## alpha-Al$_2$O$_3$ in R$\bar{3}$c, zirconium incorporated on the aluminum sublattice (ZrAl), charge 0, spin 1/2, about C1 symmetry, nucleus: Al with 6 O at 1.84 to 2.01 Å, 3.5 Å from the atom with the most spin
HSE results
remark: the isotropic part lacks core polarization
smallest-magnitude principal value of the ²⁷Al hyperfine tensor: 23.3 MHz
intermediate-magnitude principal value of the ²⁷Al hyperfine tensor: 23.7 MHz
largest-magnitude principal value of the ²⁷Al hyperfine tensor: 27.7 MHz